According to rev-vdW-DF2//r²SCAN+rVV10, the reaction MoOF4 → MoOF3* + F* at a full inhibitor layer of acetic acid (bound by AcOH + OH* → C2H3O2* + H2O; 3.4 per nm²) on amorphous SiO2 surface with an OH density of 4.1 nm⁻² (1.45 nm² of surface per supercell) (remark: not checked against measurements; one patch of a glass that a learned potential made; the slab has a lower form) has a transition-state energy referenced to the reactants at infinite separation of 0.73 eV, an activation barrier from the adsorbed state of 1.60 eV, a TS energy on the inhibited surface relative to that on the uninhibited surface, each at its best site of 0.79 eV and a reaction energy with the products still adsorbed, referenced to the separated reactants of 0.60 eV.